Computed values

According to transition-state theory on r2SCAN+rVV10, the reaction MoCl5 → MoCl4* + Cl* at a full inhibitor layer of bis(dimethylamino)dimethylsilane (bound by SiMe2(NMe2)2 + H* → SiC4H12N* + C2H7N; 1.8 per nm²), less one molecule per cell, on a-Al$_{2}$O$_{3}$ with a surface OH coverage of 7.2 per nm² (A = 1.11 nm², P = 10 Pa) (remark: not checked against measurements; one patch of a glass that a learned potential made; the slab has a lower form; with estimated vibrations) has a log10 of the prefactor of the reaction from the adsorbed state in s⁻¹ at 400 °C of 11.7 and a log10 of the surface reaction rate constant relative to the adsorbed state, k in s⁻¹, T = 400 °C of 5.8.
According to ωB97M-V/SMD//B3LYP-D4, the aqueous cleavage of the Si-O bond of Si(OH)2(O⁻)-OSiH3 (a cluster model of SiO2 in an alkali) by HF with H3O⁺ (3 further explicit waters, etchant at 1 mol/L, its parts already together, associative path) (remark: this method missed its lab check; in ωB97M-V/SMD it lies below a neighboring minimum, so is no barrier from that side) has a ΔG(separated reactants → Si-O cleavage TS3) at 25 °C of -60.3 kJ/mol.
According to r2SCAN meta-GGA, an unsupported Ø 1.16 nm nanowire with [110] axial orientation, made of cubic Al$_{3}$Sc (scandium trialuminide) in No. 221 (36 atoms per unit cell, composition Al$_{27}$Sc$_{9}$, T = 300 K, transport along the wire axis) (remark: not checked against measurements) has a ballistic conductance G$_{b}$ of 5.26 G₀, a ballistic conductance per unit cross-sectional area of 0.383 ×10¹⁵ S/m², a ratio of ballistic conductance per cross-sectional area to that of the bulk of 0.671 and a CRTA conductivity divided by the bulk value at identical τ of 0.190.
At the rev-vdW-DF2//r2SCAN+rVV10 level, the reaction SiCl4(g) → SiCl3* + Cl* (dissociative adsorption) at the two atoms of one dimer (bare Si and bare Si) on otherwise chlorine-covered, 2×1-reconstructed (001) surface of silicon (in-plane supercell area of 2.36 nm²) (remark: not checked against measurements) shows an energy change on reactant adsorption (adsorbed minus separated) of -0.54 eV and a final-state energy referenced to the separated reactants of -1.98 eV.